Crystal	Space group	Case	Theory	Remark	Result
GaAs	F-43m	slip by 1/6[11-2] on (111), in the glide set	HSE06 on r²SCAN geometries	not checked against measurements	unstable stacking-fault energy, relaxed only along the normal 1341 mJ/m²; generalised stacking fault energy at complete slip, with relaxation restricted to the normal direction 40.7 mJ/m²
the reaction NH* → H* + N* on Si-terminated CoSi2(111)	-	-	optB88-vdW//rev-vdW-DF2	the same calculation in rev-vdW-DF2 missed its lab check	transition-state energy relative to the adsorbed reactant 1.69 eV
AlN (0001) face bearing NH3 on one in four first-layer Al atoms and NH2 on all the others, once F has displaced 1.0 NH2/nm²	-	surface unit cell of 1.00 nm²	RPBE//r²SCAN+rVV10	the polar slab has an unscreened field	vacuum-level shift ΔE_vac from the unmodified surface, with the slab-interior potential as reference 0.36 eV
transfer of one hydrogen atom from N2H4* to the surface, leaving NH2NH*, on Mo(110) initially covered with 2.3 Cp rings/nm²	-	1.75 nm² surface supercell	rev-vdW-DF2	not checked against measurements	reaction energy at infinite separation of the adsorbed species -1.44 eV
zinc selenide	No. 216	Li_Zn at the (111) intrinsic stacking fault, net charge -1 e	DFT-r2SCAN	-	Bader charge on Li at the site closest to the fault plane 0.87 e; shortest interatomic distance from Li at the site adjacent to the fault plane (closest site) 2.48 Å; QTAIM charge of Li at a site remote from the fault 0.87 e; Li nearest-neighbour distance far from the fault plane 2.473 Å
Sn(NMe2)4 adsorbed on fluorinated monoclinic ZrO2(-111), with 18.0 F per nm²	-	molecularly adsorbed at 0.75 per nm²	r²SCAN+rVV10	the surface is metastable, as it has a lower form; a bond of the surface opens	distortion energy of the surface on adsorption 2.17 eV; adsorbate preparation energy 0.82 eV; adsorbate-surface interaction energy relative to the deformed fragments -5.16 eV; E_c^nl contribution to E_ads -0.48 eV
gaseous Ir(O)H⁺	-	quartet, cation of: hydridooxoiridium	ωB97X-D3(BJ)	-	Ir partial atomic charge (Hirshfeld) 0.92 e; O partial atomic charge (Hirshfeld) -0.01 e; H partial atomic charge (Hirshfeld) 0.09 e; Ir Hirshfeld spin population 1.99; O Hirshfeld spin population 1.00; H Hirshfeld spin population 0.01
amorphous Si44O66 (SiOₓ, x = 1.5)	-	reaction Si-O + H2O → Si-OH + H-O of one molecule with one Si-O bond, site selected as typical, Si–O distance 1.64 Å, first shell of 4 O for the attacked Si and 2 Si for the leaving O, Si–O–Si = 124°	r²SCAN on r²SCAN+rVV10 geometries	barely checked against measurements; the glass is a bond-switching model; probably about 0.2 eV too low, to judge by coupled cluster on molecules; the highest of 2 saddles; a higher saddle may lie on the way	ΔE‡ (relative to the separated gas molecule and glass) 1.65 eV; ΔE‡ relative to the molecule's lowest minimum beside the bond 2.11 eV
lone copper adatom at a B step on Cu(111) whose edge has silver in every second site	-	-	transition-state theory on RPBE with r²SCAN+rVV10's prefactor	the same calculation in r2SCAN+rVV10 missed its lab check on barriers; the adatom is metastable, as it's lower once it enters or rearranges the surface; the added element's arrangement is assumed	per-path rate constant for hopping along the foot of the step at 25 °C 36000 s⁻¹; per-path rate constant for hopping along the foot of the step at 100 °C 1.4e+06 s⁻¹; per-path rate constant for hopping along the foot of the step at 250 °C 8.5e+07 s⁻¹; per-path rate constant for hopping along the foot of the step at 400 °C 8.4e+08 s⁻¹
Mo2As3	No. 12	r2SCAN-relaxed structure, b < c < a	r²SCAN with spin–orbit coupling + Boltzmann transport with a constant mean free path	the same calculation in r2SCAN missed its lab check; a component's sign depends on the scattering that is assumed; so anisotropic that a polycrystal's value can lie far from the mean	direction-averaged initial slope dρ_H/dB of the ordinary Hall resistivity at 295 K (negative if electron-like) 4.41 ×10⁻¹⁰ m³/C
β-Si3N4(0001) with 6.0 F and 6.0 NH per nm²	-	etch step (*N)2(*NH)SiF + CHF3(g) → (*N)2SiF2···*NH(CHF2) (CHF3 adding across the Si-N back bond (to *NH)), 1.50 nm² cell	HSE06-D3(BJ)//r²SCAN+rVV10	one edge is a state of the slab's back	calculated thin-slab bandgap (before the etch step, surface states included) 4.98 eV; slab HOMO energy vs. vacuum before the reaction step -6.93 eV; slab LUMO energy vs. vacuum before the reaction step -1.95 eV; calculated band gap of the thin slab at the transition state, including surface states 2.87 eV; calculated gap between the highest occupied and lowest unoccupied levels of the thin slab with adsorbed products, including surface states 4.99 eV
the (213) twin boundary in β-Sn	-	-	DFT-r2SCAN	r2SCAN puts another bulk phase lower; a lower structure may exist; may depend on the cell's size	distance from the centre of the largest interstitial void to the nearest atomic nucleus 2.68 Å